According to r²SCAN with spin–orbit coupling, Ca2CoRh2 (Immm) has a magneto-crystalline anisotropy energy density K_MCA of 0.52 MJ/m³ and a magnetic anisotropy energy (MAE) of 0.32 meV per magnetic atom.
According to r²SCAN+rVV10, HfSe2S (P21/m) has an electron band mass of 0.31 mₑ.
According to r²SCAN, Y3Rh4Sn4 (Immm) has an Im ε_inter at ħω = 3 eV of 10 and an Im ε_inter at ħω = 5 eV of 8.8.
According to r²SCAN, cubic KCaF3 has a stiffness coefficient c11 of 126 GPa, a stiffness coefficient c12 of 19.3 GPa and a stiffness coefficient c44 of 17.7 GPa.
At the r²SCAN level, VPtB (Cmcm) shows a density of states at the Fermi energy including spin-orbit interaction of 0.57 per eV per atom and an E_coh with spin-orbit coupling of 5.98 eV/atom.
At the r²SCAN level, TaRu2P (Cmcm) shows a density of states at the Fermi energy of 0.36 per eV per atom.
At the r²SCAN+rVV10 level, LiTl2RuCl6 (P-3m1) shows an energy above hull (E_hull) of 8 meV/atom, an energy of cohesion of 3.36 eV/atom, a volumetric mass density of 5.10 g/cm3 and a formation energy E_f calculated with spin–orbit coupling (SOC) of -1.233 eV/atom.
At the r²SCAN level, YCuSi2 (P21/m) shows an Y-site Vzz of 2.37 ×10²¹ V/m², a ηQ(Y) of 0.67, a Cu-site Vzz of 0.97 ×10²¹ V/m², a ηQ(Cu) of 0.55, a size of the Cu NMR quadrupolar coupling CQ of 5.14 MHz and a frequency of the uppermost Cu NQR line of 2.69 MHz.
At the r²SCAN+U level, Sr4Ca4Mn7FeO24 (Cm) shows a volume magnetization μ0M of 0.19 T and a spin polarization of the density of states at the Fermi level of 72 %.
According to r²SCAN, Ti6Pd7Al16 (Fm-3m) has a Ti 3d partial density of states at the Fermi level per eV per Ti atom of 0.65, a Pd 4d partial density of states at the Fermi level per eV per Pd atom of 0.079 and an Al 3p partial density of states at the Fermi level per eV per Al atom of 0.16.
According to r²SCAN, TiCuSi (P-62m) has a density of states at the Fermi energy of 0.26 per eV per atom.
At the r²SCAN with spin–orbit coupling level, RbLiN2H4S2O6 (P-1) shows a valence-band spin splitting Δv of 0.00 meV, a k-linear spin-splitting coefficient of the valence band of 0.00 eV Å, a conduction band spin-splitting energy of 0.00 meV and a conduction-band spin-splitting coefficient α of 0.00 eV Å.
According to HSE, CsCdFe2Cl8 (P-1) has a theoretical band gap of 1.21 eV.
According to r²SCAN, SrCa2Ag (P4mm) has an average volume per atom of 36.4 Å³/atom.
At the r²SCAN level, LaNiPdAl5 (Imm2) shows a free-carrier plasma energy without interband screening of 4.91 eV, a minimum unscreened plasma energy over polarizations of 4.41 eV, a lowest plasmon energy of 14.60 eV, a total solar absorptance of an opaque surface of 41 %, a luminous transmittance of a 10 nm thick film of 19 % and a bandwidth of hyperbolic dispersion of 0.00 eV.
According to r²SCAN, V8W3Al (R3m) has a nearest-neighbour V–V distance of 2.44 Å, a minimum vanadium–tungsten bond distance d_min of 2.87 Å and a minimum vanadium–aluminum bond distance d_min of 2.88 Å.
At the r²SCAN level, Sc4MgIr2Zn (R-3m) shows a density of states at the Fermi energy of 0.60 per eV per atom.
According to r²SCAN+U, Li6FeO6 (R-3) has a minimum iron–oxygen bond distance d_min of 1.86 Å and a minimum lithium–oxygen bond distance d_min of 1.92 Å.
At the r²SCAN level, HfZr5Zn6 (Cmmm) shows a Bader partial charge averaged over Hf sites of 1.05 e, a Bader partial charge averaged over Zr sites of 1.10 e and a Bader partial charge averaged over Zn sites of -1.09 e.
According to r²SCAN+U shifted to the HSE06 gap, LiAgUBr6 (Pnn2) has a refractive index n (λ → ∞) of 1.96, an ε∞ of 3.85, an index of refraction at 589 nm of 2.04, a Δn (long-wavelength limit) of 0.022, a Δn at 589 nm of 0.028 and an E_onset (direct absorption, α = 1/μm) of 2.74 eV.
At the r²SCAN+rVV10 shifted to the HSE06 gap level, C4H6CdClN2O4P (P-1) shows an E_onset (direct absorption, α = 1/μm) of 4.26 eV, a theoretical offset of the absorption onset above the band gap of 0.04 eV, an E_onset (direct absorption, α = 10/μm) of 4.42 eV, a linear absorption coefficient (direct transitions, 589 nm) of 0.00 per μm and an ideal solar cell efficiency η (thickness L = 0.5 μm, direct absorption) of 0.0 %.
At the r²SCAN+rVV10 level, AgScCl4 (C2/m) shows an electron effective mass along b of 0.67 mₑ and an effective electron mass in the a direction of 28 mₑ.
At the r²SCAN level, Sc3Os2Al (P4/mmm) shows a heat of formation of -0.51 eV/atom.
According to HSE, InCl (Cmcm) has a theoretical band gap of 1.44 eV.